First-principles data

Cs2BaThS4 [P2/m], neutral Ba vacancy, 32-atom cell / mBEEF / total magnetic moment per cell 1.999 μ_B / largest on-site spin moment 0.201 μ_B
Sn4AuNi (001) [#14], 13.2 Å thick film / GAM (remark: doubtful: it includes the strain energy of another functional's geometry) / γ_surf -0.10 J/m^2
GaInNi4Zr2 (10-10) [#164], 10.8 Å thick film / HSE06 hybrid DFT / work function Φ 3.74 eV
ZnCd5Se6 [#1], neutral V(Se) center (site 5 of 6), 24-atom supercell, referenced to the pure elements / MACE-MPA-0+D3(BJ) (machine-learned potential) / formation energy 2.55 eV
AlInSb2 [#160], Ge(In) center, -1% equibiaxial strain in (0001) ∥ cubic {111}, replacing 1 in every 7 / DFT-LDA (remark: doubtful) / ΔE_sub 0.76 eV
ScMgS2 (11-20) [#166], 10.8 Å thick film / HSEsol / average DOS within approximately ±0.2 eV of the Fermi level 0.467 states/eV per atom
Zn3CdMgTe5 (010) [#8], 6.6 Å thick film / DFT (PBEsol) / ionization potential (IP) 5.30 eV
SnPd2BaSb (010) [#11], 7.0 Å thick film / WC / work function Φ 3.26 eV
ZnAuLa2Si2 [#187], Y(La) center, substitution level 1/8 / r2SCAN meta-GGA / ΔE_sub 0.15 eV
Al4CuAg2 [#44] / r2SCAN+D3(BJ) / atomic volume 15.2 Å³/atom
SnNbTeS2Se [#8] / DFT-LDA / average DOS within approximately ±0.4 eV of the Fermi level 0.418 states/eV per atom
Ag2BaGe2 (100) [#139], 9.1 Å thick film / PET-OMat-S (machine-learned potential) / γ_surf 0.65 J/m^2